Crystal, Symmetry, Method, Remark, "E_mix (ref. Mg4ZnO5 and Mg4CdO5, both Immm) [meV atom⁻¹]"
CdZnMg8O10, C2/m, DFT (PBEsol), doubtful: it includes the strain energy of another functional's geometry, 2.270